Computed values

compound & case & functional & remark & Ga 2p chemical shift in binding energy, referenced to the average of all Ga sites in the defect-free film [eV] \\
\hline
amorphous InGaZnO4 cooled from the melt at 270 K/ps & Ga atom (with a share of the trapped electrons; neighbours O at 1.86, 1.95 and 1.98 Å; nearest metal Ga at 2.45 Å; 1.48 Å from the defect) at an O vacancy (charge 0; the missing O was bonded to 1 In and 2 Ga; nearest metals Ga at 1.4 Å, Ga at 1.5 Å, In at 2.3 Å, In at 3.3 Å and In at 3.7 Å) & HSE06 ΔSCF on r²SCAN geometries & not checked against measurements; a learned potential made the glass; includes a lasting rearrangement of the glass & 0.06 \\